We ran r²SCAN+rVV10 on Au2CaGeS4 (I222) and found that its gap slope with pressure is -194 meV/GPa, its calculated gap slope with log volume is 5.59 eV, its calculated least direct gap slope with log volume is 4.48 eV and its hydrostatic bulk modulus is 28.7 GPa.
When HfMnMgS4 (Imma) is calculated with DFT (r2SCAN), the mean Bader charge (Mg) is 1.68 e, the mean Bader charge (Mn) is 1.31 e, the mean Bader charge (Hf) is 2.30 e and the mean Bader charge (S) is -1.32 e.
When BaZn2 (C2/c) is calculated with DFT (r2SCAN) (remark: metallic, and in good metals electrons carry most of the heat), the electronic thermal conductivity by Wiedemann Franz at 300 K is 9.5 W/(m K), the bulk over shear modulus is 3.44, the longitudinal sound speed is 2.75 km/s, the transverse sound speed is 1.26 km/s, the mean sound speed is 1.42 km/s, the Debye temperature is 143 K and the minimum lattice thermal conductivity is 0.34 W/(m K).
We ran DFT (r2SCAN) on InZn5Cu6 (Cmmm) and found that its reflectance (450 nm) is 54 %, its reflectance (550 nm) is 45 %, its reflectance (633 nm) is 69 % and its reflectance (650 nm) is 80 %.